Formula; Symmetry; Theory; Result
ScZrAl intermetallic; P4/nmm; DFT (r2SCAN); "avg. Bader vol. (Sc) 16.2 Å^3; avg. Bader vol. (Zr) 20.1 Å^3; avg. Bader vol. (Al) 25.3 Å^3"
magnesium dimolybdate; P21/c; DFT (r2SCAN); "avg. Bader vol. (Mg) 4.7 Å^3; avg. Bader vol. (Mo) 11.2 Å^3; avg. Bader vol. (O) 17.8 Å^3"
ZrNiAs; P-6m2; DFT (r2SCAN); "avg. Bader vol. (Zr) 14.1 Å^3; avg. Bader vol. (Ni) 14.4 Å^3; avg. Bader vol. (As) 19.4 Å^3"
PrSF; P4/nmm; DFT (r2SCAN); "avg. Bader vol. (Pr) 17.5 Å^3; avg. Bader vol. (S) 25.9 Å^3; avg. Bader vol. (F) 12.0 Å^3"
Ba6Mg7H26 (barium magnesium hydride); Immm; DFT (r2SCAN); "avg. Bader vol. (Ba) 25.9 Å^3; avg. Bader vol. (Mg) 5.9 Å^3; avg. Bader vol. (H) 12.2 Å^3"
BaNb5O13; Pbcm; DFT (r2SCAN); "avg. Bader vol. (Ba) 25.9 Å^3; avg. Bader vol. (Nb) 9.4 Å^3; avg. Bader vol. (O) 14.0 Å^3"
KNa5P2 (potassium sodium phosphide); Immm; r2SCAN+rVV10; "avg. Bader vol. (K) 28.1 Å^3; avg. Bader vol. (Na) 13.3 Å^3; avg. Bader vol. (P) 67.6 Å^3"
Ti5Rh3 intermetallic; Im-3m; DFT (r2SCAN); "avg. Bader vol. (Ti) 10.9 Å^3; avg. Bader vol. (Rh) 21.7 Å^3"
Ce2Cu2O2TeSe; P4mm; DFT (r2SCAN); "avg. Bader vol. (Ce) 18.9 Å^3; avg. Bader vol. (Cu) 14.1 Å^3; avg. Bader vol. (O) 13.0 Å^3; avg. Bader vol. (Te) 32.7 Å^3; avg. Bader vol. (Se) 26.0 Å^3"
LaZn12 intermetallic; I4/mmm; DFT (r2SCAN); "avg. Bader vol. (La) 21.8 Å^3; avg. Bader vol. (Zn) 15.2 Å^3"
Ba2SrCaPt; P4/mmm; DFT (r2SCAN); "avg. Bader vol. (Ba) 39.1 Å^3; avg. Bader vol. (Sr) 67.7 Å^3; avg. Bader vol. (Ca) 34.2 Å^3; avg. Bader vol. (Pt) 50.1 Å^3"
CoPd2 intermetallic; I4/mmm; DFT (r2SCAN); "avg. Bader vol. (Co) 10.7 Å^3; avg. Bader vol. (Pd) 15.3 Å^3"